Computed values

Formula  System  Functional  Remark  Result
a-Si3N4 with an areal density of 4.3 per nm² for NH2 and 4.3 per nm² for NH  reaction NH2* + FC6H4NH2 → C6H5FN* + NH3, 1.16 nm² cell, gas at 10 Pa  transition-state theory on ωB97M-V//r²SCAN+rVV10  r2SCAN+rVV10 missed its lab check on sticking probabilities; its edge-sharing tetrahedra may be unusually reactive; one patch of a glass that a learned potential made; the adsorbed and transition states count from slightly different forms of the surface; the slab has a lower form; with estimated vibrations  log10 of the net rate per site in s⁻¹, ignoring competing reactions (150 °C) -14.0; log10 of the net rate per site in s⁻¹, ignoring competing reactions (250 °C) -11.6; log10 of the net rate per site in s⁻¹, ignoring competing reactions (350 °C) -10.0; log10 of the net rate per site in s⁻¹, ignoring competing reactions (450 °C) -8.8
amorphous Al2O3 with 7.2 OH per nm²  reaction [C6H13S]* + Mo(CO)6 → [C6H13S]Mo(CO)5* + CO at a full inhibitor layer of hexanethiol (bound by HexSH + OH* → C6H13S* + H2O; 4.5 per nm²), less one molecule per cell,, 1.11 nm² cell, gas at 10 Pa  transition-state theory on rev-vdW-DF2//r²SCAN+rVV10  not checked against measurements; one patch of a glass that a learned potential made; the slab has a lower form; with estimated vibrations  log10 of the net rate per site in s⁻¹, ignoring competing reactions (150 °C) -26.4; log10 of the net rate per site in s⁻¹, ignoring competing reactions (250 °C) -21.4; log10 of the net rate per site in s⁻¹, ignoring competing reactions (350 °C) -18.0
pristine Ru(0001)  reaction Ru(PhEt)(Et-chd) → Ru(PhEt)* + Et-chd* (Ru(PhEt)(Et-chd) = (1-ethyl-1,4-cyclohexadiene)(ethylbenzene)ruthenium) at a full inhibitor layer of (dimethylamino)trimethylsilane (bound by SiMe3(NMe2) → SiC5H14N* + ½ H2; 1.9 per nm²), 1.57 nm² cell, gas at 10 Pa  transition-state theory on rev-vdW-DF2//r²SCAN+rVV10  not checked against measurements; a by-product's leaving isn't counted; a spectator ligand has slipped on or left its metal; from a constrained structure, not a true saddle; the inhibitors move aside, over an unknown barrier; with estimated vibrations  log10 of the net rate per site in s⁻¹, ignoring competing reactions (150 °C) -27.9; log10 of the net rate per site in s⁻¹, ignoring competing reactions (250 °C) -22.6; log10 of the net rate per site in s⁻¹, ignoring competing reactions (350 °C) -19.0
hydroxylated monoclinic HfO2(-111), with 2.3 terminal OH and 2.3 bridging OH per nm²  reaction Hf(NMe2)4 → HfC6H18N3* + C2H6N(H)* (in which the surface's O-H bond parts, with what it took from the surface in brackets; Hf(NMe2)4 = tetrakis(dimethylamido)hafnium), 1.31 nm² cell, gas at 10 Pa  transition-state theory on rev-vdW-DF2//r²SCAN+rVV10  this method missed its lab check on sticking probabilities; with estimated vibrations  log10 of the net rate per site in s⁻¹, ignoring competing reactions (150 °C) 1.6; log10 of the net rate per site in s⁻¹, ignoring competing reactions (250 °C) 3.4; log10 of the net rate per site in s⁻¹, ignoring competing reactions (350 °C) 1.9; log10 of the net rate per site in s⁻¹, ignoring competing reactions (450 °C) 0.5
amorphous SiO2 film surface with an areal OH density of 4.1/nm²  reaction [CHO2]* + Hf(NMe2)4 → NMe2* + [CHO2]Hf(NMe2)3 (Hf(NMe2)4 = tetrakis(dimethylamido)hafnium) at a full inhibitor layer of HCOOH (bound by HCOOH + OH* → CHO2* + H2O; 4.1 per nm²), 1.45 nm² cell, gas at 10 Pa  transition-state theory on rev-vdW-DF2//r²SCAN+rVV10  not checked against measurements; an unconfirmed saddle; one patch of a glass that a learned potential made; the slab has a lower form; with estimated vibrations  log10 of the net rate per site in s⁻¹, ignoring competing reactions (150 °C) -12.1; log10 of the net rate per site in s⁻¹, ignoring competing reactions (250 °C) -10.8; log10 of the net rate per site in s⁻¹, ignoring competing reactions (350 °C) -9.9
pristine Cu(111)  reaction iPrOH → C3H7O* + H* (by C-H scission; iPrOH = isopropanol), 0.88 nm² cell, gas at 10 Pa  transition-state theory on optB88-vdW//r²SCAN+rVV10  r2SCAN+rVV10 missed its lab check on sticking probabilities; a structure isn't fully relaxed; assumes that the H is carried off; with estimated vibrations  log10 of the net rate per site in s⁻¹, ignoring competing reactions (150 °C) -7.6; log10 of the net rate per site in s⁻¹, ignoring competing reactions (250 °C) -6.0; log10 of the net rate per site in s⁻¹, ignoring competing reactions (350 °C) -4.9; log10 of the net rate per site in s⁻¹, ignoring competing reactions (450 °C) -4.1
amorphous Ta2O5 with 4.7 OH per nm²  reaction Hf(NEtMe)4 → Hf(NEtMe)3* + NEtMe* (Hf(NEtMe)4 = tetrakis(ethylmethylamido)hafnium), 1.27 nm² cell, gas at 10 Pa  transition-state theory on rev-vdW-DF2//r²SCAN+rVV10  this method missed its lab check on sticking probabilities; crowded by its periodic images; one patch of a glass that a learned potential made; other bonds change too; the product can fall back, so it assumes a further step that takes 1 s; the slab has a lower form; with estimated vibrations  log10 of the net rate per site in s⁻¹, ignoring competing reactions (150 °C) -2.3; log10 of the net rate per site in s⁻¹, ignoring competing reactions (250 °C) -4.6; log10 of the net rate per site in s⁻¹, ignoring competing reactions (350 °C) -6.8; log10 of the net rate per site in s⁻¹, ignoring competing reactions (450 °C) -8.4
TiN(100) (clean surface)  reaction RuO4 → RuO3* + O* at a full inhibitor layer of butanal (bound by butanal → C4H7O* + ½ H2; 5.6 per nm²), 1.78 nm² cell, gas at 10 Pa  transition-state theory on r²SCAN+rVV10  not checked against measurements; a higher saddle may lie on the way; each molecule is taken to wait as the bound ion; from a constrained structure, not a true saddle; its electronic state is in doubt; other bonds change too; the adsorbed precursor is ionized, so this holds only at about one per cell; the inhibitors move aside, over an unknown barrier; the top may be a constrained point on the way into the layer; with estimated vibrations  log10 of the net rate per site in s⁻¹, ignoring competing reactions (150 °C) 2.2; log10 of the net rate per site in s⁻¹, ignoring competing reactions (250 °C) 2.2; log10 of the net rate per site in s⁻¹, ignoring competing reactions (350 °C) 2.0
native copper oxide modeled as Cu2O(100) with 5.6 bridging OH nm⁻²  reaction SiMe2(NMe2)2 → SiMe2(NMe2)* + NMe2* (with further changes of bonds; SiMe2(NMe2)2 = bis(dimethylamino)dimethylsilane), 1.43 nm² cell, gas at 10 Pa  transition-state theory on HSE06-D3(BJ)//r²SCAN+rVV10  r2SCAN+rVV10 missed its lab check on sticking probabilities; other bonds change too; the saddle covers only part of the step; with estimated vibrations  log10 of the net rate per site in s⁻¹, ignoring competing reactions (150 °C) -10.9; log10 of the net rate per site in s⁻¹, ignoring competing reactions (250 °C) -9.4; log10 of the net rate per site in s⁻¹, ignoring competing reactions (350 °C) -8.4; log10 of the net rate per site in s⁻¹, ignoring competing reactions (450 °C) -7.6
pristine Mo(110)  reaction Mo(C6H6)2 → C12H11Mo* + H* (by C-H scission) at a full inhibitor layer of aniline (bound by aniline → C6H6N* + ½ H2; 2.6 per nm²), 1.54 nm² cell, gas at 10 Pa  transition-state theory on rev-vdW-DF2//r²SCAN+rVV10  not checked against measurements; a structure isn't fully relaxed; an unconfirmed saddle; assumes that the H is carried off; the inhibitors move aside, over an unknown barrier; with estimated vibrations  log10 of the net rate per site in s⁻¹, ignoring competing reactions (150 °C) -15.7; log10 of the net rate per site in s⁻¹, ignoring competing reactions (250 °C) -12.9; log10 of the net rate per site in s⁻¹, ignoring competing reactions (350 °C) -10.9
bare W(110)  reaction Ru(EtCp)2 → C14H17Ru* + H* (by C-H scission; Ru(EtCp)2 = bis(ethylcyclopentadienyl)ruthenium) at a full inhibitor layer of trimethoxy(propyl)silane (bound by Si(nPr)(OMe)3 → SiC5H13O2* + CH2O* + ½ H2; 2.0 per nm²), 1.48 nm² cell, gas at 10 Pa  transition-state theory on r²SCAN+rVV10  not checked against measurements; assumes that the H is carried off; the inhibitors move aside, over an unknown barrier; with estimated vibrations  log10 of the net rate per site in s⁻¹, ignoring competing reactions (150 °C) -2.9; log10 of the net rate per site in s⁻¹, ignoring competing reactions (250 °C) -2.7; log10 of the net rate per site in s⁻¹, ignoring competing reactions (350 °C) -2.5
amorphous MoO3 with 4.1 × 10¹⁴ OH/cm² (model of Mo native oxide)  reaction O-H* + MoCl5 → O-MoCl4* + HCl at a full inhibitor layer of ethanol (bound by EtOH + OH* → C2H5O* + H2O; 3.4 per nm²), 1.46 nm² cell, gas at 10 Pa  transition-state theory on optB88-vdW//r²SCAN+rVV10  not checked against measurements; from a constrained structure, not a true saddle; one patch of a glass that a learned potential made; the products lie above the transition state; with estimated vibrations  log10 of the net rate per site in s⁻¹, ignoring competing reactions (250 °C) 3.9; log10 of the net rate per site in s⁻¹, ignoring competing reactions (400 °C) 3.5; log10 of the net rate per site in s⁻¹, ignoring competing reactions (550 °C) 3.0